Task: estimate the HSE06 on r2SCAN geometries result for an O atom (bonded to 1 Ga and 3 Zn; to 1 Ga and 2 Zn without the defect; 2.98 Å from the defect) at an O vacancy (charge 0; the missing O was bonded to 2 In and 1 Zn; nearest metals Zn at 1.7 Å, In at 1.8 Å, In at 2.2 Å, Zn at 2.7 Å and Zn at 3.1 Å) in InGaZnO4 (amorphous) (remark: such values missed their lab check; a learned potential made the glass).
Answer: ¹⁷O quadrupolar coupling constant C_Q 3.61 MHz